Relaxed structures from a DFT study of C on Si's site near the interface of SiO2 on 4H-SiC(1-100)

They can include metastable forms and reference structures, such as a clean host or a free molecule. Learned potentials proposed many of the starting structures, and made any amorphous part.

A periodic cell (C161H8O138Si223, charge -1, net moment 1 μB), relaxed in HSE06:
530
Lattice="12.3112 10.0772 0 -12.3112 10.0772 0 -0.1149 0.7693 25.09" pbc="T T T"
Si -4.666 5.161 0.194
C -4.537 7.069 0.211
C 7.761 7.082 0.235
C -7.691 7.193 0.162
H -9.25 10.043 0.18
H 3.073 9.99 0.194
Si -4.773 15.271 0.203
Si 4.538 15.355 0.179
C 1.5 17.262 0.25
Si 1.623 5.307 0.276
C 4.623 6.97 0.338
C 1.514 7.189 0.274
Si 1.478 15.372 0.329
Si -1.499 5.148 0.359
C -1.554 7.041 0.378
Si -1.59 15.225 0.379
C -1.566 17.117 0.386
C 4.602 5.429 0.722
C 6.089 14.636 1.049
Si 3.109 2.853 1.064
C -3.121 4.541 1.128
Si 6.17 7.743 1.136
Si -9.241 7.768 1.135
Si -6.133 7.776 1.06
Si 6.102 12.738 1.133
Si -6.247 12.83 1.134
Si 3.037 12.859 1.135
C -6.373 14.761 1.095
Si -3.102 2.695 1.232
Si 0.033 2.668 1.153
C 0.082 4.551 1.166
C 3.247 4.775 1.171
Si 3.076 7.731 1.187
Si -3.083 7.76 1.208
Si -0.008 7.755 1.195
Si 9.219 7.757 1.224
C -9.246 9.635 1.2
C -0.059 9.637 1.213
C 3.073 9.608 1.222
C 6.181 9.627 1.229
C -6.13 9.661 1.169
C -3.108 9.662 1.196
C 9.208 9.653 1.208
Si -0.01 12.724 1.17
Si -3.133 12.79 1.239
C -3.206 14.633 1.152
C -0.018 14.613 1.187
C 3.041 14.755 1.193
Si -0.021 17.846 1.191
C -0.054 19.727 1.207
C 1.586 2.126 2.013
Si -10.78 10.301 2.036
Si -7.702 10.296 2.025
C -7.744 12.188 2.018
C 1.54 12.161 2.041
C 4.559 12.173 2.019
C -1.536 2.091 2.07
Si -4.643 10.29 2.093
Si -1.575 10.269 2.105
Si 1.52 10.262 2.052
Si 4.606 10.271 2.053
Si 7.684 10.261 2.119
Si 10.746 10.273 2.105
C -4.69 12.2 2.071
C -1.566 12.165 2.081
C 7.648 12.159 2.07
Si -6.188 5.212 2.871
Si -3.108 5.214 2.912
Si 0.011 5.205 2.939
Si 6.112 5.235 2.927
C -6.151 7.115 2.856
C 6.17 7.124 2.929
Si -3.137 15.295 2.934
C 3.065 17.22 2.923
Si 3.087 5.267 2.968
C -3.091 7.111 2.956
C -0.011 7.106 2.957
C 3.063 7.148 2.977
Si -0.024 15.282 2.956
Si 3.055 15.332 2.953
C -3.094 17.191 2.975
C -0.015 17.184 2.951
Si -1.547 2.711 3.828
Si 1.541 2.717 3.802
C -4.65 4.597 3.797
C -1.558 4.598 3.809
C 1.539 4.603 3.845
Si -4.636 7.741 3.809
Si -1.55 7.735 3.84
Si 7.682 7.744 3.848
Si -7.695 7.758 3.782
Si 1.521 7.752 3.847
Si 4.615 7.761 3.82
C -10.794 9.648 3.818
C -7.702 9.646 3.807
C -4.633 9.633 3.848
C 1.511 9.641 3.837
C 4.606 9.648 3.836
Si -7.728 12.795 3.804
Si -4.654 12.796 3.837
Si -1.563 12.787 3.839
Si 1.522 12.786 3.82
Si 4.581 12.789 3.802
Si 7.665 12.786 3.826
C -4.656 14.679 3.837
C -1.579 14.674 3.825
C 1.52 14.677 3.845
C 4.597 14.68 3.807
Si -1.551 17.816 3.846
Si 1.525 17.835 3.822
C 4.6 4.605 3.851
C -1.565 9.625 3.861
C 7.688 9.632 3.877
C 10.754 9.628 3.863
Si -0.012 0.194 4.719
C -0.008 2.09 4.703
Si -9.249 10.269 4.697
Si -6.177 10.271 4.709
Si -3.098 10.265 4.734
Si -0.022 10.267 4.726
Si 3.056 10.267 4.712
Si 6.138 10.271 4.722
Si 9.224 10.268 4.743
C -9.253 12.162 4.704
C -6.188 12.162 4.7
C -3.103 12.161 4.721
C -0.022 12.164 4.714
C 3.053 12.163 4.706
C 6.125 12.164 4.694
C 9.218 12.164 4.714
Si -4.642 5.231 5.578
Si -1.56 5.23 5.588
Si 1.52 5.231 5.618
Si 4.597 5.231 5.609
C -7.705 7.128 5.572
C -4.636 7.123 5.588
C -1.557 7.12 5.614
C 1.516 7.125 5.627
C 4.606 7.128 5.603
C 7.681 7.123 5.62
Si -4.642 15.309 5.607
Si -1.568 15.307 5.601
Si 1.513 15.309 5.616
Si 4.598 15.309 5.58
C -1.555 17.198 5.619
C 1.52 17.204 5.608
Si -3.091 2.711 6.484
Si -0.023 2.711 6.475
C -3.096 4.601 6.474
C -0.033 4.6 6.495
C 3.058 4.6 6.509
Si -9.244 7.747 6.479
Si -6.17 7.749 6.469
Si -3.097 7.747 6.487
Si -0.026 7.746 6.508
Si 3.063 7.746 6.496
Si 6.142 7.75 6.49
C -9.255 9.635 6.478
C -6.172 9.636 6.481
C -3.092 9.636 6.505
C -0.025 9.635 6.502
C 3.051 9.636 6.491
C 6.14 9.638 6.493
C 9.227 9.638 6.512
Si -9.261 12.787 6.47
Si -6.179 12.786 6.462
Si -3.096 12.787 6.492
Si -0.029 12.789 6.483
Si 3.049 12.788 6.471
Si 6.133 12.787 6.456
C -6.181 14.673 6.485
C -3.096 14.676 6.495
C -0.036 14.679 6.5
C 3.06 14.679 6.494
C 6.129 14.674 6.461
Si -3.091 17.826 6.502
Si -0.021 17.825 6.503
C -0.019 19.713 6.497
C -7.716 12.158 7.328
C 4.596 12.16 7.324
C 7.674 12.163 7.348
C -1.55 2.093 7.39
C 1.504 2.083 7.355
Si -10.795 10.266 7.371
Si -7.715 10.264 7.351
Si -4.633 10.267 7.369
Si -1.555 10.27 7.395
Si 1.511 10.267 7.377
Si 4.595 10.264 7.357
Si 7.682 10.269 7.372
Si 10.763 10.272 7.394
C -4.64 12.16 7.355
C -1.555 12.169 7.397
C 1.502 12.161 7.357
C -6.162 7.12 8.24
Si -6.183 15.305 8.244
Si 6.128 15.306 8.226
Si -3.097 5.232 8.253
Si -0.046 5.229 8.277
Si 3.056 5.226 8.288
C -3.097 7.125 8.264
C -0.036 7.122 8.292
C 3.064 7.12 8.281
C 6.149 7.12 8.257
Si -3.095 15.309 8.269
Si -0.045 15.307 8.281
Si 3.059 15.304 8.278
C -3.092 17.202 8.277
C -0.031 17.2 8.289
C 3.067 17.198 8.268
Si 1.491 2.7 9.121
C -4.65 4.599 9.088
C 1.49 4.59 9.149
Si -7.684 7.735 9.137
Si 4.625 7.734 9.147
Si -4.632 7.751 9.145
C -7.71 9.618 9.118
C -4.626 9.637 9.141
C 4.6 9.619 9.123
C 7.687 9.637 9.142
Si -7.714 12.785 9.077
Si -4.643 12.788 9.12
Si 1.491 12.778 9.123
Si 4.598 12.785 9.073
Si 7.67 12.789 9.113
C -4.648 14.675 9.103
C 1.494 14.668 9.147
Si -1.553 2.716 9.176
C -1.581 4.608 9.204
C 4.611 4.597 9.173
Si 1.514 7.746 9.155
Si -1.579 7.751 9.181
Si 7.681 7.752 9.153
C -10.804 9.632 9.152
C -1.551 9.641 9.175
C 1.503 9.633 9.157
C 10.765 9.641 9.173
Si -1.555 12.793 9.183
C -1.578 14.685 9.216
C 4.614 14.674 9.161
Si -1.573 17.829 9.185
Si 1.519 17.823 9.15
C -9.255 12.125 9.906
C 3.057 12.126 9.904
C 6.115 12.15 9.949
Si -9.246 10.229 10.003
Si 3.063 10.229 10.005
Si -6.178 10.267 9.986
Si -3.091 10.277 10.041
Si 6.134 10.267 9.986
Si 9.222 10.278 10.037
C -6.198 12.149 9.953
C -3.111 12.16 10.018
C 9.201 12.16 10.011
C -0.011 2.099 10.101
Si -0.02 10.273 10.083
C -0.011 12.177 10.104
Si -0.017 20.35 10.079
Si -4.66 5.236 10.833
Si -4.661 15.313 10.845
Si 1.479 5.236 10.913
C -7.642 7.115 10.923
C -4.629 7.136 10.929
C 1.517 7.127 10.931
C 4.666 7.115 10.932
C 7.683 7.136 10.935
Si 1.484 15.314 10.913
C 1.521 17.204 10.928
Si 4.648 5.221 10.981
Si -1.595 5.258 11.009
C -1.602 7.152 10.988
Si -1.593 15.336 11.021
Si 4.651 15.299 10.97
C -1.598 17.23 10.992
Si -9.276 12.778 11.601
Si 3.038 12.778 11.599
C 3.03 4.588 11.737
Si -6.242 12.755 11.704
Si 6.071 12.754 11.699
C 3.037 14.665 11.732
C -3.191 4.565 11.774
Si 3.109 7.696 11.771
Si -6.133 7.807 11.822
Si -0.033 7.763 11.804
Si 6.177 7.807 11.825
C -9.234 9.569 11.787
C 3.076 9.569 11.788
C -6.171 9.681 11.752
C -3.088 9.698 11.831
C 6.141 9.681 11.752
C 9.222 9.698 11.825
Si -3.101 12.765 11.788
Si 9.212 12.764 11.781
C -3.192 14.645 11.787
C 6.21 14.627 11.843
Si -0.028 17.839 11.805
Si 3.114 17.774 11.766
Si -0.013 2.752 11.914
C -0.049 4.649 11.918
Si -3.138 7.822 11.866
C -0.018 9.627 11.881
Si -0.011 12.83 11.916
C -6.103 14.627 11.851
C -0.044 14.726 11.926
Si -3.136 17.9 11.866
C -0.016 19.703 11.875
C 1.614 2.052 12.642
Si -7.718 10.283 12.64
Si 4.595 10.281 12.639
C 1.616 12.13 12.641
C -7.797 12.172 12.582
C -4.707 12.2 12.627
C 4.517 12.171 12.578
C 7.606 12.2 12.622
C -1.575 2.086 12.703
Si -10.742 10.223 12.68
Si 1.572 10.223 12.684
Si -4.661 10.334 12.66
Si 7.651 10.334 12.658
C -1.574 12.166 12.707
Si -1.549 10.294 12.786
Si 10.76 10.29 12.776
O -3.617 4.945 13.126
O -3.621 15.017 13.142
O 3.271 6.922 13.222
O 3.286 16.999 13.218
O -0.084 7.101 13.302
O -0.073 17.176 13.304
Si 2.973 5.334 13.44
Si 2.989 15.411 13.436
O -5.924 7.507 13.45
O 6.384 7.505 13.451
O -3.342 7.57 13.496
Si -5.163 14.519 13.515
Si 7.155 14.524 13.505
O -3.343 17.646 13.495
Si 0.067 5.506 13.604
Si 0.082 15.583 13.614
H -1.642 2.473 13.728
H -1.64 12.555 13.731
O 2.117 2.526 13.923
O 2.121 12.608 13.92
O -4.997 12.908 13.866
O 7.318 12.913 13.86
H -7.678 9.831 14.046
H 4.637 9.832 14.045
Si -8.556 12.858 14.114
Si 3.761 12.855 14.11
O 1.547 5.247 14.18
O -10.592 9.719 14.213
O -4.702 9.729 14.174
O 1.733 9.724 14.216
O 7.61 9.728 14.172
O 1.566 15.326 14.181
O 3.984 4.405 14.315
Si -4.654 8.103 14.325
Si 7.655 8.101 14.322
O 10.8 9.808 14.341
O 4 14.479 14.31
O -1.493 9.836 14.361
O -5.673 5.115 14.845
O -0.95 5.091 14.785
O -5.703 15.18 14.849
O -0.916 15.17 14.813
O -8.127 12.166 15.481
O 4.177 12.157 15.478
O 2.794 7.748 15.739
Si 1.764 9.005 15.661
O 2.766 17.818 15.739
Si 1.74 19.078 15.657
O -4.655 7.829 15.917
O 7.65 7.819 15.911
O 0.237 8.532 15.947
Si -1.126 9.415 15.887
O 0.216 18.592 15.94
Si -1.144 19.482 15.87
Si -1.011 4.672 16.346
O -1.326 3.087 16.413
O -7.268 6.408 16.42
O -1.283 13.167 16.45
Si -0.975 14.754 16.376
Si -6.225 15.234 16.375
Si 6.081 15.241 16.357
O 5.075 6.421 16.458
O -2.353 8.675 16.599
O -2.373 18.768 16.607
O -10.05 10.094 16.745
O 11.522 10.7 16.736
Si -8.345 7.526 16.819
Si 3.981 7.532 16.837
O 2.283 10.097 16.75
O -0.8 10.695 16.796
Si -8.153 12.915 16.918
Si 4.187 12.909 16.912
O 5.472 13.86 16.934
O -6.879 13.881 16.966
O 2.888 3.815 17.091
O 0.408 4.92 17.111
O -2.234 5.419 17.072
O -7.707 9.023 17.074
O 4.621 9.028 17.091
O 2.948 13.927 17.108
O 0.447 15 17.149
O -2.191 15.505 17.105
Si -3.803 8.349 17.235
Si 8.487 8.345 17.235
O -4.891 15.316 17.232
O -4.936 5.3 17.259
Si -0.681 2.026 17.45
Si -0.615 12.108 17.474
Si -8.738 10.144 17.709
Si 3.587 10.143 17.725
O 0.932 12.498 17.721
O 0.846 2.434 17.772
Si 1.474 3.927 17.852
O -8.15 11.639 17.918
O 4.177 11.643 17.924
Si 1.527 13.998 17.851
Si -3.551 5.52 18.004
O -4.531 9.632 17.962
O 7.736 9.612 17.963
Si -3.533 15.591 18.009
O 3.243 7.112 18.215
O 3.252 17.178 18.212
O -3.638 7.133 18.328
O -3.655 17.201 18.318
O -1.436 2.066 18.865
O -1.279 12.216 18.931
O -3.499 4.341 19.133
O -9.131 9.589 19.178
O 3.186 9.592 19.191
O -3.464 14.435 19.158
O 1.75 4.38 19.363
O 1.801 14.406 19.387
Si -4.31 10.201 19.503
Si 7.947 10.172 19.51
Si -8.995 8.014 19.552
Si 3.308 8.009 19.568
O -2.742 9.788 19.644
O 9.515 9.751 19.65
O 7.792 11.838 19.767
O -4.441 11.857 19.786
O -7.523 7.767 20.159
O 4.776 7.759 20.168
Si -3.782 13.323 20.331
Si 8.467 13.303 20.298
O -0.642 8.168 20.379
O 2.05 17.698 20.443
O -0.655 18.226 20.376
Si -1.145 2.134 20.462
O 2.037 7.629 20.451
O -5.327 9.31 20.456
O 6.951 9.281 20.477
Si -1.046 12.242 20.535
Si -1.658 9.379 20.768
Si -1.692 19.435 20.759
O 0.038 3.118 20.852
Si 1.115 4.322 20.861
Si 1.195 14.418 20.885
O 11.475 10.714 21.009
O 0.182 13.166 21.017
O -2.514 2.734 21.07
O 0.343 5.75 21.068
Si 0.59 7.345 21.095
Si 6.078 8.004 21.08
Si -6.225 8.07 21.069
O -0.799 10.729 21.057
O -2.422 12.872 21.089
O 0.388 15.818 21.069
Si 0.593 17.428 21.078
O 6.94 6.635 21.192
O -5.401 6.681 21.249
O 7.729 14.263 21.422
O -4.544 14.234 21.463
O 2.218 3.958 21.955
O -2.655 8.981 21.968
O 9.651 8.964 21.979
O 2.421 14.222 21.959
Si -4.533 5.647 22.163
Si -4.563 15.705 22.186
O -3.094 6.426 22.352
O -3.12 16.496 22.382
O -6.834 8.357 22.528
O 0.619 7.923 22.591
O 5.523 8.222 22.567
O 0.637 17.977 22.582
Si -2.947 7.885 23.083
O -9.37 8.985 23.14
Si -2.967 17.953 23.1
O 4.182 5.365 23.198
O 2.98 8.855 23.194
Si 2.879 4.558 23.346
Si 2.737 14.587 23.506
Si -7.831 8.947 23.629
O -4.999 5.464 23.72
Si 4.505 8.678 23.704
Si 1.437 8.766 23.68
O -11.555 10.299 23.694
O 0.809 10.293 23.718
O -5.021 15.549 23.741
Si 1.41 18.876 23.658
O -7.322 10.501 23.757
O 4.087 15.498 23.762
O 1.57 5.461 23.887
O -4.318 8.231 23.925
O 4.998 10.264 23.875
O -1.795 10.947 23.92
O 10.494 10.943 23.921
O -4.647 10.992 23.884
O 7.643 10.95 23.905
O 1.454 15.497 23.923
H -1.58 5.506 24.037
O 7.992 8.255 23.955
O -1.675 8.113 24.063
H -1.653 15.571 24.062
O -1.679 18.175 24.067
O 2.932 3.338 24.548
Si -0.324 1.046 24.578
Si -0.3 11.104 24.583
Si 6.164 11.101 24.607
Si -6.126 11.219 24.572
Si -3.222 11.295 24.621
Si 9.069 11.275 24.629
O 2.862 13.343 24.579
O -0.083 2.657 24.774
O -0.074 12.724 24.785
O 5.92 12.718 24.769
O -6.335 12.82 24.771
O -3.209 12.913 24.833
O 9.077 12.897 24.826
